Simulation summary

Q: What does HSE06 hybrid DFT give for interstitial H near the interface of Al2O3 on 4H-SiC(0001) (5.1 Å into the 4H-SiC from interface 2, the C face, (000-1), of 4H-SiC against Al2O3, bonded to 1 C + 1 Si at charge +1, bonded to 3 Si at charge -1) (remark: one site in one model; a metastable level; this method missed its lab check; includes rebonding)?
A: The vertical -1 → 0 trap level referenced to the VBM of 4H-SiC is 0.54 eV, the energy gained by relaxing the defect in charge state 0 from the geometry of charge state -1 is 0.70 eV and the mass-weighted displacement ΔQ between charge states 0 and -1 is 4.8 amu^½ Å.